Calculated properties

Compound & System & Method & Remark & Result \\
\hline
gaseous CrOCl2 & name: dichlorooxochromium & binary-encounter-Bethe (BEB) theory on G0W0 levels//ωB97X-D3(BJ) & not checked against measurements & total electron-impact ionization cross section at 12 eV 0.0481 Å²; total electron-impact ionization cross section at 15 eV 1.23 Å²; total electron-impact ionization cross section at 20 eV 3.84 Å²; total electron-impact ionization cross section at 30 eV 7.33 Å²; total electron-impact ionization cross section at 50 eV 10.3 Å²; total electron-impact ionization cross section at 70 eV 11.1 Å² \\
Ru-site P in the Σ5 (210)/[001] symmetric tilt GB of RuAl with the CsCl structure & areal solute density 0.84 atoms/nm² & PBEsol + Landauer transport & the same calculation in r2SCAN missed its lab check on pure metals' clean boundaries; may not be converged & specific resistance added to the clean boundary's 0.74 fΩ m²; specific resistance 2.44 fΩ m²; mean electron reflection probability 76.5 %; Landauer conductance per area 0.3140 ×10¹⁵ S/m² \\
H-terminated Si$_{0.5}$Ge$_{0.5}$(100)-(2×1) with one H per dimer atom & etch step (*Ge)2(*SiH)Ge• + CH3F(g) → (*Ge)2(*SiH)GeF + CH3(g) (the dangling bond taking F from CH3F), cell area 1.22 nm² & r²SCAN+rVV10 & one random arrangement of the alloy & length of the new Ge-F bond in the product 1.77 Å \\
bare Cu2O(111) & C atom (bonded to 3 H and C) of intact adsorbed EtSH, coverage 0.81 per nm² & PBEsol ΔSCF on r²SCAN+rVV10 geometries & its lab check passed, but had no case like this; another termination may be more stable; the surface is metastable, as it has a lower form & core-level C 1s binding energy (from the vacuum level of the adsorbate-free surface, calibrated to one measured line) 290.39 eV \\